DFT results

[r2SCAN+rVV10 with HSE06 band edges] tetragonal ZrO₂(100)/orthorhombic YBO₃(100) interface: valence-band edge of ZrO₂ above that of YBO₃ = 0.53 eV, conduction-band edge of ZrO₂ above that of YBO₃ = -0.89 eV
[r²SCAN] CuS₂ on top of GaN(10-10): specific interface energy γ_i = 0.85 J/m^2
[r2SCAN+rVV10 with HSE06 band edges] tetragonal TeO₂(101)/orthorhombic Cs₂P₃(001) interface: valence-band edge of TeO₂ above that of Cs₂P₃ = -3.50 eV, conduction-band edge of TeO₂ above that of Cs₂P₃ = -0.76 eV
[r2SCAN+rVV10] C2/m Pt3Si(11-1) on P63mc MoN(11-20): work of interfacial separation = 3.74 J/m^2, smallest cross-interface atomic separation = 1.79 angstrom, work function difference (Pt₃Si minus MoN) = 1.30 eV
[r2SCAN with HSE06 band edges] Zr₅Si₃ on top of Si(100), with segregated Al (remark: this method failed its lab check): Schottky barrier height for electrons = 0.31 eV, Schottky barrier height for holes = 0.81 eV
[r²SCAN] Ta in Ir at 650 K: free energy of grain boundary segregation = -0.248 eV, segregation energy at the most favourable site = -0.356 eV, solute misfit volume = 2.865 Å3
[r2SCAN+rVV10] P-4m2 AlInP2(100) [zincblende (110)] on Fd-3m Ge(110): work of separation (WoS) = 2.25 J/m^2, min. cross-interface atomic distance = 2.36 angstrom, interface dipole barrier = -0.16 eV
[r2SCAN+rVV10 with HSE06 band edges] cubic Rh(111)/monoclinic CaGa₄O₇(100) contact (remark: this method failed a lab check: a barrier's change between two metals on one substrate): Schottky barrier height for electrons = 1.87 eV, Schottky barrier height for holes = 2.61 eV
[r2SCAN+rVV10] Al₃Sc(111)/rock salt-structured VN(110) interface (remark: this method failed its lab check): work of separation (WoS) = 2.96 J/m^2, interfacial work of adhesion (bounded above by 2γ of the metal) = 2.96 J/m^2, Young contact angle θ_Y = 13 degrees
[r²SCAN] Sc3RuC4 on 4H-SiC(000-1): specific interface energy γ_i = 1.65 J/m^2
[r2SCAN with HSE06 band edges] Nb₅Te₄ on top of β-Ga₂O₃(001) (remark: this method failed its lab check): Schottky barrier height for electrons = 0.22 eV, Schottky barrier height for holes = 3.97 eV
[r2SCAN+rVV10] tetragonal YSi₂(103) on an orthorhombic Sn₂S₃(001) substrate: smallest cross-interface atomic separation = 2.72 angstrom, potential step due to the interface dipole = -0.30 eV